Computed values

L10 AuCu [P4/mmm], (110) surface, 4.0 Å film by DFT-LDA (remark: doubtful: it includes the strain energy of another functional's geometry) → γ_surf 1.62 J/m²
HfSnO4 [I41/amd], (110) surface, 9.6 Å film by MACE-MPA-0+D3(BJ) (machine-learned potential) → γ_surf 1.07 J/m²
tetragonal ZrTiO₄ (zirconium titanium oxide) [I4₁/a], (001)-oriented surface, film 5.2 angstroms in thickness by DFT-LDA → γ_surf 1.40 J/m²
trigonal CoNi₂Al₃ intermetallic [P-3m1], (10-10)-oriented surface, film 10.5 angstroms in thickness by GGA-PBEsol → γ_surf 2.25 J/m²